Computed values

| Formula | Space group | Theory | Result | experimental value |
|---|---|---|---|---|
| ordered ZnTe₀.₅Se₀.₅ | R3m, rhombohedral | HSE06 | computed least direct gap 1.51 eV; computed band gap with spin-orbit coupling 1.22 eV | ZnTe0.5Se0.5 (alloy, F-43m): band gap 2.3 eV, band gap 2.12 eV |
| monoclinic yttrium oxytungstate | - | r2SCAN | bulk modulus 165 GPa | - |